Simulation summary

| crystal | space group | case | theory | remark | result |
|---|---|---|---|---|---|
| BaPbHf2O6 | P4/mmm | -2.4% biaxial strain in the (001) plane, other dimensions held | vdW-DF | doubtful | harmonic average of the effective mass of holes over crystal directions 0.540 mₑ |
| triclinic Be4I5Br3 | P1 | - | PBEsol+D3(BJ)+SOC | - | harmonic average of the effective mass of holes over crystal directions 0.898 mₑ |
| tetragonal Rb2CaH4 | I4/mmm | -3% (110) biaxial strain | rVV10 | - | harmonic average of the effective mass of holes over crystal directions 1.296 mₑ; E_strain 5.719 meV/atom; mean in-plane normal stress in the tension-positive convention -1.554 GPa |
| trigonal InGa3Se3S | P3m1 | - | r2SCAN+D3(BJ) | - | harmonic average of the effective mass of holes over crystal directions 0.297 mₑ |
| In3AlO6 | Cm | - | PBE | - | harmonic average of the effective mass of holes over crystal directions 1.519 mₑ |
| LiAsP3O10H | C2 | - | PBE | - | harmonic average of the effective mass of holes over crystal directions 1.216 mₑ |
| α-Cr2O3 | - | - | PBEsol | doubtful | harmonic average of the effective mass of holes over crystal directions 2.522 mₑ |
| trigonal Zn2STe | P3m1 | - | RPBE+D3 | - | harmonic average of the effective mass of holes over crystal directions 0.256 mₑ |
| InSc2N3 | Cmc21 | on the lattice of InGa2N3 | LDA | doubtful | harmonic average of the effective mass of holes over crystal directions 3.537 mₑ |
| tetragonal YSi2VO8 | I-4m2 | in the InSi2VO8 lattice | RPBE | - | harmonic average of the effective mass of holes over crystal directions 2.400 mₑ |
| monoclinic InGaAl2P4 | Pm | uniaxial ε_[010] = +1.5%, ε_⊥ = 0 | r2SCAN | - | harmonic average of the effective mass of holes over crystal directions 0.420 mₑ; E_strain 2.202 meV/atom; uniaxial stress (+ tensile, − compressive) 2.205 GPa |
| Al7N2P3As2 | Imm2 | - | PBEsol | doubtful | harmonic average of the effective mass of holes over crystal directions 0.366 mₑ |